Computed values

PBEsol predicts that Au5Cu in Cmmm has a volume of 16 Å³ per atom. r2SCAN gives ScRuCo2C in P4/mmm a volume of 12 Å³ per atom. PET-MAD-S 1.6 (machine-learned potential) predicts that Pd4Cu3Sn2 in C2/m has a volume of 15 Å³ per atom. HSE06+D3 gives monoclinic HfSe8TiZr2 in C2/m a volume of 26 Å³ per atom. PBEsol gives monoclinic Al5NiTi in Cm a volume of 15 Å³ per atom. HSE06 predicts that rhombohedral BrCa4IN2 in R-3m has a volume of 22 Å³ per atom. PET-OMat-S (machine-learned potential) gives BaGdO2 in C2/m a volume of 18 Å³ per atom. HSE06 gives tetragonal GeMgP4SiZn in I-4 a volume of 20 Å³ per atom. PET-MAD-S 1.6 (machine-learned potential) predicts that cubic RuH (ruthenium monohydride) in Fm-3m has a volume of 8 Å³ per atom. PET-OMat-S (machine-learned potential) predicts that RuCo5Ni in R3m has a volume of 11 Å³ per atom. Stillinger-Weber (force field) predicts that monoclinic Cd2SeTe in Cm has a volume of 31 Å³ per atom. PBEsol predicts that tetragonal Au4NbTa7 in I4mm has a volume of 17 Å³ per atom.